First-principles data

compound; space group; theory; result
Rb2PaW3O12; R-3m; r2SCAN; "dNN(W–O) 1.91 Å; dNN(Pa–O) 2.18 Å; dNN(Rb–O) 3.16 Å"
PdCa₆Ge₂; P6̄2m, hexagonal; r2SCAN; "dNN(Ca–Ge) 3.00 Å; dNN(Ca–Pd) 3.06 Å"
AuAgCa₂; Amm2, orthorhombic; r2SCAN; "dNN(Ag–Au) 2.86 Å; dNN(Ca–Ag) 3.14 Å; dNN(Ca–Au) 3.14 Å"
RuMgBa₂O₆; Fm3̄m, cubic; r2SCAN; "dNN(Ru–O) 1.93 Å; dNN(Mg–O) 2.10 Å; dNN(Ba–O) 2.85 Å"
Ca2CoPdN; P4/mmm; r2SCAN; "dNN(Co–N) 1.77 Å; dNN(Ca–N) 2.50 Å; dNN(Ca–Pd) 3.06 Å"
Y2PtGa8; P4/mmm; r2SCAN; "dNN(Pt–Ga) 2.57 Å; shortest Ga–Ga distance 2.78 Å; dNN(Y–Ga) 2.97 Å"
RuGd₂NaO₆; P2₁/c, monoclinic; r2SCAN; "dNN(Ru–O) 1.94 Å; dNN(Na–O) 2.25 Å; dNN(Gd–O) 2.26 Å"
In₄CoY; Pmma, orthorhombic; r2SCAN; "dNN(Co–In) 2.55 Å; dNN(Y–Co) 2.94 Å"
CuYSbO; P4/nmm, tetragonal; r2SCAN; "dNN(Y–O) 2.23 Å; dNN(Cu–Sb) 2.62 Å"
Ta₂CoF₁₂; P1̄, triclinic; r2SCAN+U+rVV10; "dNN(Ta–F) 1.84 Å; dNN(Co–F) 2.02 Å"
Ru₁₀CrNb₅B₄; P4/m, tetragonal; r2SCAN; "dNN(Ru–B) 2.16 Å; dNN(Cr–Ru) 2.58 Å; dNN(Nb–Ru) 2.62 Å; dNN(Nb–B) 2.65 Å"
MoLaB₃; P2₁/m, monoclinic; r2SCAN; "shortest B–B distance 1.75 Å; dNN(Mo–B) 2.32 Å; dNN(La–B) 2.74 Å"
AlGaCuNi; F4̄3m, cubic; r2SCAN; "dNN(Cu–Ga) 2.52 Å; dNN(Ni–Al) 2.52 Å; dNN(Ni–Ga) 2.52 Å"
Sn₂Rh₉Ta; P4/mmm, tetragonal; r2SCAN; "shortest Rh–Rh distance 2.71 Å; dNN(Ta–Rh) 2.71 Å; dNN(Rh–Sn) 2.76 Å"
CuSc₃; Pnma, orthorhombic; r2SCAN; dNN(Sc–Cu) 2.55 Å
CuAgS₄; P2/c, monoclinic; r2SCAN; "shortest S–S distance 2.06 Å; dNN(Cu–S) 2.24 Å; dNN(Ag–S) 2.53 Å"
TiNb2Te4; C2/m; r2SCAN; "dNN(Nb–Te) 2.75 Å; dNN(Ti–Te) 2.78 Å"
Bi₂Pb₅Te₂Se₆; P3̄m1, trigonal; r2SCAN+rVV10; "dNN(Bi–Te) 3.04 Å; dNN(Pb–Se) 3.06 Å"
RuV₂Ta₃; P4/mmm, tetragonal; r2SCAN; "dNN(Ta–V) 2.72 Å; dNN(Ta–Ru) 2.74 Å"
V₂CuBaNa₂O₈; C2/c, monoclinic; r2SCAN+U; "dNN(V–O) 1.69 Å; dNN(Cu–O) 1.95 Å; dNN(Na–O) 2.32 Å; dNN(Ba–O) 2.72 Å"
PaKP₂; R3̄m, rhombohedral; r2SCAN+rVV10; "dNN(Pa–P) 2.76 Å; dNN(K–P) 3.32 Å"
Mn5Co; Cmmm; r2SCAN; "dNN(Mn–Co) 2.56 Å; shortest Mn–Mn distance 2.57 Å"
Sn₂GaNaCl₆; R3, rhombohedral; r2SCAN+rVV10; "dNN(Sn–Cl) 2.60 Å; dNN(Na–Cl) 2.83 Å; dNN(Ga–Cl) 2.96 Å"
PtRh₈; I4/mmm, tetragonal; r2SCAN; "shortest Rh–Rh distance 2.66 Å; dNN(Rh–Pt) 2.72 Å"
SnIn₄Sr; P6/mmm, hexagonal; r2SCAN; "shortest In–In distance 3.01 Å; dNN(In–Sn) 3.41 Å; dNN(Sr–Sn) 3.55 Å"
Zn₃Ba₂Ge₅; Ibam, orthorhombic; r2SCAN; "dNN(Zn–Ge) 2.60 Å; dNN(Ba–Ge) 3.43 Å"
InCu₂Gd₂; P4/mbm, tetragonal; r2SCAN; "shortest Cu–Cu distance 2.52 Å; dNN(Gd–Cu) 2.92 Å; dNN(Cu–In) 2.99 Å"
ZrPu₂Tl₃Te₆; C2/m, monoclinic; r2SCAN+rVV10; "dNN(Zr–Te) 2.95 Å; dNN(Pu–Te) 3.14 Å; dNN(Tl–Te) 3.38 Å"
CdHgSrF₆; P3̄1c, trigonal; r2SCAN; "dNN(Cd–F) 2.23 Å; dNN(Hg–F) 2.31 Å; dNN(Sr–F) 2.44 Å"
C2H6NI2; P-1; r2SCAN+rVV10; "dNN(H–N) 1.03 Å; dNN(C–H) 1.09 Å; dNN(H–I) 2.61 Å; shortest I–I distance 2.82 Å"
YLaO₂; R3̄m, rhombohedral; r2SCAN; "dNN(Y–O) 2.17 Å; dNN(La–O) 2.47 Å"
ZnBaSbH; P4/nmm, tetragonal; r2SCAN; "dNN(Ba–H) 2.67 Å; dNN(Zn–Sb) 2.76 Å"